## TiGeTe4 (space group #36)
r2SCAN+rVV10 results
magnetic moment: 0.00 μB per atom

## (01-12) Au4Ga3Sb3 surface (space group #156)
r²SCAN results
specific surface energy: 0.50 J/m2

## CaB2C4 (space group #38)
r2SCAN+rVV10 results
formation enthalpy: -0.32 eV/atom

## PtSbTe (space group Pbca)
r2SCAN+rVV10 results
formation enthalpy: -0.41 eV/atom